Calculated properties

When potassium gallium disulfide (C2, no. 5) is calculated with r²SCAN, the directionally averaged hole effective mass (harmonic mean) is 1.920 m_e.
We ran rev-vdW-DF2 on H6SeSBr2 (R3m) (+1% biaxial strain in the (0001) plane, other dimensions held) (remark: doubtful) and found that its directionally averaged hole effective mass (harmonic mean) is 0.821 m_e.